{"compound": "Ca3As2", "space_group": "R-3c", "method": "AFQMC on cohesion (with the RPA's size correction)", "cohesive energy by AFQMC [eV per atom]": 3.53, "share of the cohesive energy that comes from correlation [%]": 37}
{"compound": "MgZrB2O6", "space_group": "P312", "method": "AFQMC on cohesion (with the RPA's size correction)", "cohesive energy by AFQMC [eV per atom]": 6.67, "share of the cohesive energy that comes from correlation [%]": 28}